Calculations on the (110) cubic RbKMnF6 surface (space group #216) (11.8 Å thick layer) with vdW-DF-C09 (remark: doubtful: it includes the strain energy of another functional's geometry) yield a surface energy of 0.33 J/m2. With DFT-HSE06, we obtain for tetragonal Hf4MnRh3 (space group #123) a density of states within about 0.2 eV of the Fermi level of 0.558 states/eV per atom. Calculations on the (11-20) rhombohedral Ag2CuAl2 surface (space group #160) (4.3 Å thick layer) with EAM (force field) yield a surface energy of 1.24 J/m2. Calculations on O_{B} in tetragonal Ta3B2 (space group #127) (1/12 substitution) with DFT-PBEsol yield a density of states within about 0.4 eV of the Fermi level of 0.312 states/eV per atom. Calculations on the (101) tetragonal Mo5Ir4Ni surface (space group #123) (10.8 Å thick layer) with DFT-r2SCAN yield a surface energy of 3.13 J/m2. Calculations on hexagonal YPt2Ge (space group #194) with DFT-PBEsol yield a density of states within about 0.2 eV of the Fermi level of 0.435 states/eV per atom, a shear modulus (Hill average) of 56.62 GPa, a Young's modulus (Hill average) of 151.1 GPa, an elastic constant C11 of 239.6 GPa, an elastic constant C12 of 149.9 GPa and an elastic constant C13 of 94.42 GPa. With SevenNet-0 (machine-learned potential), we obtain for V_{Co}^0 (next to 7 Co, 1 Cu and 4 Ni) in orthorhombic Co6Ni3Cu (space group #38) (30-atom supercell, referenced to the pure elements) a defect formation energy of 1.19 eV. Calculations on the (110) surface of TiPt2Cu (space group P4/mmm) (9.1 Å film) with MACE-MPA-0 (machine-learned potential) yield a surface energy of 1.41 J/m2. Calculations on the (11-20) hexagonal Li2NbVSe4 surface (space group #187) (8.6 Å thick layer) with DFT-HSE06 (remark: doubtful) yield an ionization energy of 4.63 eV. With SG4, we obtain for the (010) monoclinic HfGeN2O surface (space group #9) (9.3 Å thick layer) (remark: doubtful: it includes the strain energy of another functional's geometry) a surface energy of 1.40 J/m2. With DFT-HSE06, we obtain for Ga substituting for Al in Sc6Al2CO (space group Fm-3m) (1 in 8) a density of states within about 0.4 eV of the Fermi level of 0.388 states/eV per atom. With DFT-r2SCAN, we obtain for the (10-10) surface of Ca6NiSb2 (space group P-62m) (21.4 Å film) a mean distance to the nearest neighbour of 3.118 Å, a distance between the film's outermost nuclei of 19.91 Å and a shortest distance between two atoms of 2.944 Å. Calculations on the (001) orthorhombic sodium copper trifluoride surface (space group #62) (5.4 Å thick layer) with DFT-PBEsol yield a work function of 5.95 eV. With DFT-PBEsol, we obtain for the (001) orthorhombic V11Co surface (space group #71) (18.4 Å thick layer) a work function of 4.86 eV. With PBEsol+DMFT, we obtain for V_{O}^0 (next to 1 Fe) in cubic LiSr4Fe3O12 (space group #229) (periodic cell with 40 atoms) a largest lasting moment of a d shell in the paramagnet of 3.328 μB and a largest instantaneous moment of a d shell of 3.537 μB. With DFT-PBEsol, we obtain for In_{i}^0 in triclinic In3GaPSb3 (space group #1) (periodic cell with 32 atoms) a theoretical gap between filled and empty levels of 0.000 eV. Calculations on the (11-20) hexagonal Ti4InGeN2 surface (space group #187) (7.6 Å thick layer) with DFT-PBEsol yield a surface energy of 2.07 J/m2. With rev-vdW-DF2, we obtain for Ni_{Ru}^0 in cubic Sc2RuNi (space group #225) (32-atom supercell, referenced to the pure elements) (remark: doubtful: it includes the strain energy of another functional's geometry) a defect formation energy of 0.17 eV. With DD-r2SCANH, we obtain for monoclinic LaCoN3 (space group #12) a theoretical widest gap near the Fermi level of 1.347 eV and a theoretical gap between filled and empty levels of 1.347 eV. Calculations on the (100) surface of CdZn2Te3 (space group Cmc21) (13.1 Å film) with bond-order (force field) yield a surface energy of 0.71 J/m2. With DFT-PBEsol, we obtain for V_{N}^0 in hexagonal Ca3FeN3 (space group #176) (28-atom supercell, referenced to the pure elements) a defect formation energy of 2.59 eV. Calculations on cubic Cs2LiYI6 (space group #225) with DFT-r2SCAN yield a lattice constant a of 12.02 Å. Calculations on V_{Cs}^0 in elpasolite Cs2NaSbCl6 (periodic cell with 30 atoms) with DFT-PBEsol yield a net spin moment of the cell of 0.988 μB and a largest spin moment on one atom of 0.086 μB. With rSCAN, we obtain for tetragonal Sr2Pt3PdAl4 (space group #115) a density of states within about 0.4 eV of the Fermi level of 0.465 states/eV per atom.